Q: What does PBEsol on HSE06 geometries give for a vacancy of In in zinc-blende InP (F-43m) (charge -2, spin 1/2, about C3v symmetry, nucleus: In with 4 P at 2.56 Å, 4.79 Å from the atom with the most spin, mean of 3 alike) (remark: the isotropic part lacks core polarization)?
A: The ¹¹⁵In isotropic hyperfine constant is -14.1 MHz and the anisotropic ¹¹⁵In hyperfine interaction constant b (A∥ = a + 2b) is -0.33 MHz.

Q: What does r2SCAN on HSE06 geometries give for W on In's site next to a vacancy of Ga in InGaZnO4 (P2/m) (Ga and Zn ordered in rows, charge +2, spin 1, on the In site with 6 O at a mean 2.19 Å, about C1 symmetry, nucleus: In with 6 O at 2.11 to 2.29 Å, 4.99 Å from the atom with the most spin) (remark: the isotropic part lacks core polarization)?
A: The ¹¹⁵In isotropic hyperfine constant is -6.61 MHz and the anisotropic ¹¹⁵In hyperfine interaction constant b (A∥ = a + 2b) is 0.10 MHz.

Q: What does r2SCAN on HSE06 geometries give for the V_In defect in bixbyite In2O3 (charge +2, spin 3/2, on the In site with 6 O at a mean 2.19 Å, about C2 symmetry, nucleus: In with 6 O at 2.13 to 2.20 Å, 2.17 Å from the atom with the most spin, mean of 2 alike) (remark: a lower, rearranged state exists; the state is in doubt; the ground state is unsure; the isotropic part lacks core polarization)?
A: The ¹¹⁵In isotropic hyperfine constant is -45.8 MHz and the anisotropic ¹¹⁵In hyperfine interaction constant b (A∥ = a + 2b) is 0.33 MHz.